DFT results

compound  system  method  remark  charge state of lowest formation energy for EF from Ev to Ec of monolayer WS2 [e]
W on Hf's site near the interface of amorphous HfO2 on monolayer WS2  2.3 Å into the amorphous HfO2 from interface 1, at a site bonded to 6 O  HISS  one site in one model; shallow levels aren't counted  2